Computed values

## hexagonal La2O3 [P-3m1], vacancy–Al defect pair (VO–AlLa), charge -2, spin 1, on the O site with 4 La at a mean 2.39 Å, about C1 symmetry, nucleus: La with 6 O at 2.35 to 2.84 Å, 3.83 Å from the atom with the most spin
PBEsol on HSE06 geometries results
remark: hardly checked against measurements for such a metal; the ground state is unsure; probably depends on the cell's size; the orbital term is left out, and may be large; the isotropic part lacks core polarization
isotropic part of the ¹³⁹La hyperfine tensor: 58.9 MHz
b(¹³⁹La) (A∥ = a_iso + 2b): 3.07 MHz